Computed values

According to HSE06 on r²SCAN geometries, an In atom (bonded to 5 O; 3.68 Å from the defect) at an O vacancy holding one H (charge -1; as H on metal; the missing O was bonded to 3 In and 1 Ga; nearest metals In at 1.8 Å, In at 2.4 Å, Ga at 2.6 Å, In at 3.5 Å and In at 3.6 Å) in amorphous 2:1:1 indium-gallium-zinc oxide (remark: such values missed their lab check, which had only other elements; a learned potential made the glass; it may ionize in a larger cell; metals trap two of the electrons, and in HSE06 such forms are almost never as stable as charge +1; includes a lasting rearrangement of the glass) has a quadrupole coupling constant C_Q of ¹¹⁵In of -94 MHz.

According to DFT-r2SCAN, an In atom (bonded to 5 O; 3.81 Å from the defect) at an O vacancy holding one H (charge +1; as H on metal; the missing O was bonded to 3 Ga and 1 Zn; nearest metals Ga at 2.1 Å, Zn at 2.2 Å, Ga at 2.4 Å, Ga at 2.5 Å and Ga at 3.1 Å) in amorphous InGaZnO4 with a low mass density of 5.53 g cm⁻³ (remark: such values missed their lab check, which had only other elements; a learned potential made the glass; the structure isn't a minimum in HSE06) has a quadrupole coupling constant C_Q of ¹¹⁵In of 115 MHz and an electric field gradient asymmetry parameter of 0.80.

At the LAK on r²SCAN geometries level, an In atom (bonded to 5 O; 2.98 Å from the defect) at interstitial H (charge -1; as a hydroxyl; nearest metals In at 2.6 Å, In at 2.6 Å, In at 2.8 Å, In at 2.9 Å and In at 3.0 Å) in amorphous 10:1:1 indium-gallium-zinc oxide (remark: such values missed their lab check, which had only other elements; a learned potential made the glass; it may ionize in a larger cell; metals trap two of the electrons, and in HSE06 such forms are almost never as stable as charge +1; includes a lasting rearrangement of the glass) shows a quadrupole coupling constant C_Q of ¹¹⁵In of 228 MHz.

At the DFT-r2SCAN level, an In atom (bonded to 5 O; 3.87 Å from the defect) at interstitial H (charge -1; as H on metal; nearest metals Zn at 1.8 Å, In at 1.9 Å, Zn at 3.0 Å, Zn at 3.1 Å and In at 3.2 Å) in amorphous 4:2:3 indium-gallium-zinc oxide (remark: such values missed their lab check, which had only other elements; a learned potential made the glass; usually not the lowest form at this charge) shows a quadrupole coupling constant C_Q of ¹¹⁵In of 178 MHz and an electric field gradient asymmetry parameter of 0.32.

At the HSE06 on r²SCAN geometries level, an In atom (bonded to 6 O at 2.06 to 2.40 Å) in amorphous 3:1:1 indium-gallium-zinc oxide (defect-free, melt-quenched sample 3) (remark: such values missed their lab check, which had only other elements; a learned potential made the glass) shows a quadrupole coupling constant C_Q of ¹¹⁵In of -253 MHz.

According to r²SCAN with semicore states, an In atom (bonded to 6 O at 2.17 to 2.24 Å) in amorphous 1:3:6 indium-gallium-zinc oxide (defect-free, melt-quenched sample 1) (remark: such values missed their lab check, which had only other elements; a learned potential made the glass) has a quadrupole coupling constant C_Q of ¹¹⁵In of 89 MHz.

According to LAK on r²SCAN geometries, an In atom (bonded to 5 O at 2.01 to 2.59 Å) in amorphous 3:1:2 indium-gallium-zinc oxide (defect-free, melt-quenched sample 2) (remark: such values missed their lab check, which had only other elements; a learned potential made the glass) has a quadrupole coupling constant C_Q of ¹¹⁵In of -317 MHz.

At the DFT-r2SCAN level, an In atom (bonded to 6 O; 3.50 Å from the defect) at an O vacancy (charge +2; the missing O was bonded to 3 In and 1 Zn; nearest metals In at 2.1 Å, Zn at 2.5 Å, In at 2.6 Å, In at 2.6 Å and In at 3.5 Å) in amorphous In-Zn oxide (In:Zn = 1:1) (remark: such values missed their lab check, which had only other elements; a learned potential made the glass; includes a lasting rearrangement of the glass) shows a quadrupole coupling constant C_Q of ¹¹⁵In of -210 MHz and an electric field gradient asymmetry parameter of 0.21.

According to HSE06 on r²SCAN geometries, an In atom (bonded to 5 O; 2.75 Å from the defect) at interstitial H (charge -1; as a hydroxyl; nearest metals Ga at 2.4 Å, Zn at 2.6 Å, In at 2.7 Å, Ga at 2.8 Å and In at 2.9 Å) in amorphous 3:2:1 indium-gallium-zinc oxide (remark: such values missed their lab check, which had only other elements; a learned potential made the glass; it may ionize in a larger cell; metals trap two of the electrons, and in HSE06 such forms are almost never as stable as charge +1) has a quadrupole coupling constant C_Q of ¹¹⁵In of -154 MHz.

According to DFT-r2SCAN, an In atom (bonded to 4 O; to 6 O without the defect; 2.63 Å from the defect) at an O vacancy (charge 0; the missing O was bonded to 1 In and 2 Ga; nearest metals Ga at 1.4 Å, Ga at 1.6 Å, In at 2.6 Å, In at 3.8 Å and In at 3.9 Å) in a-In-Ga-O (cation ratio In:Ga = 1:1) (remark: such values missed their lab check, which had only other elements; a learned potential made the glass) has a quadrupole coupling constant C_Q of ¹¹⁵In of -429 MHz and an electric field gradient asymmetry parameter of 0.37.

According to DFT-r2SCAN, an In atom (bonded to 6 O; to 5 O without the defect; 2.32 Å from the defect) at an O vacancy (charge +2; the missing O was bonded to 4 In; nearest metals In at 2.1 Å, In at 2.2 Å, In at 2.3 Å, In at 2.3 Å and In at 3.4 Å) in amorphous In-Zn oxide (In:Zn = 5:1) (remark: such values missed their lab check, which had only other elements; a learned potential made the glass; includes a lasting rearrangement of the glass) has a quadrupole coupling constant C_Q of ¹¹⁵In of 279 MHz and an electric field gradient asymmetry parameter of 0.18.

At the LAK on r²SCAN geometries level, an In atom (with a share of the trapped electrons; neighbours O at 2.06, 2.13, 2.23 and 2.27 Å; nearest metal In at 2.71 Å; 2.03 Å from the defect) at an O vacancy holding one H (charge -1; as H on metal; the missing O was bonded to 2 In and 1 Ga; nearest metals In at 2.0 Å, In at 2.0 Å, In at 3.4 Å, In at 3.4 Å and In at 3.5 Å) in a-In-Ga-O (cation ratio In:Ga = 3:1) (remark: such values missed their lab check, which had only other elements; a learned potential made the glass; metals trap two of the electrons, and in HSE06 such forms are almost never as stable as charge +1) shows a quadrupole coupling constant C_Q of ¹¹⁵In of 323 MHz and an electric field gradient asymmetry parameter of 0.85.

At the DFT-r2SCAN level, an In atom (bonded to 5 O; 3.79 Å from the defect) at interstitial H (charge +1; as a hydroxyl; nearest metals In at 2.5 Å, In at 2.6 Å, Zn at 2.7 Å, In at 2.8 Å and Zn at 2.8 Å) in amorphous 1:1:2 indium-gallium-zinc oxide (remark: such values missed their lab check, which had only other elements; a learned potential made the glass) shows a quadrupole coupling constant C_Q of ¹¹⁵In of 99 MHz and an electric field gradient asymmetry parameter of 0.82.

According to LAK on r²SCAN geometries, an In atom (bonded to 5 O at 2.02 to 2.27 Å) (the lower in coupling of 2 such) in amorphous In-Ga-Zn oxide (In:Ga:Zn = 2:2:1) (defect-free, quenched sample 4) (remark: such values missed their lab check, which had only other elements; a learned potential made the glass) has a quadrupole coupling constant C_Q of ¹¹⁵In of 151 MHz.

According to DFT-r2SCAN, an In atom (with a share of the trapped electrons; neighbours O at 2.16, 2.19, 2.24, 2.28 and 2.36 Å; nearest metal In at 3.07 Å; 1.8 Å from the defect) at an O vacancy (charge 0; the missing O was bonded to 4 In; nearest metals In at 1.6 Å, In at 1.8 Å, In at 2.4 Å, In at 2.5 Å and In at 3.7 Å) in amorphous In2O3 (remark: such values missed their lab check, which had only other elements; a learned potential made the glass) has a quadrupole coupling constant C_Q of ¹¹⁵In of 133 MHz and an electric field gradient asymmetry parameter of 0.58.

According to DFT-r2SCAN, an In atom (bonded to 6 O; 3.83 Å from the defect) at an O vacancy (charge +2; the missing O was bonded to 3 In and 2 Zn; nearest metals Zn at 2.2 Å, In at 2.4 Å, In at 2.4 Å, Zn at 2.4 Å and In at 2.6 Å) in a-In-Zn-O (cation ratio In:Zn = 1:2) (remark: such values missed their lab check, which had only other elements; a learned potential made the glass) has a quadrupole coupling constant C_Q of ¹¹⁵In of 66 MHz and an electric field gradient asymmetry parameter of 0.26.

At the LAK on r²SCAN geometries level, an In atom (neighbours O at 2.08, 2.08, 2.10, 2.12 and 2.19 Å; nearest metal Ga at 3.01 Å; 2.25 Å from the defect) at an O vacancy (charge +2; the missing O was bonded to 3 In and 1 Zn; nearest metals In at 2.3 Å, In at 2.4 Å, In at 2.4 Å, Zn at 2.7 Å and Ga at 3.6 Å) in amorphous In-Ga-Zn oxide (In:Ga:Zn = 4:1:1) (remark: such values missed their lab check, which had only other elements; a learned potential made the glass; includes a lasting rearrangement of the glass) shows a quadrupole coupling constant C_Q of ¹¹⁵In of 225 MHz and an electric field gradient asymmetry parameter of 0.53.